Calculated properties

At the HSE06 level, oxygen vacancy with incorporated sulfur near the interface between amorphous HfO$_{2}$ and the amorphous Al$_{2}$O$_{3}$ beneath it (distance from interface 1 into the amorphous Al$_{2}$O$_{3}$: 0.1 Å) (remark: one site in one model; this method missed its lab check) shows a Fermi contact coupling of 33S at the atom carrying the most spin, charge state +1 of 23.9 MHz.
At the HSE06+D3(BJ) level, sulfur on the oxygen site near the a-HfO$_{2}$/1L-MoS$_{2}$ interface (layer: amorphous HfO$_{2}$, distance from interface 1: 1.2 Å, bonded atoms: 3 Hf) (remark: one site in one model; this method missed its lab check) shows a Fermi contact coupling of 33S at the atom carrying the most spin, charge state +5 of 58.5 MHz.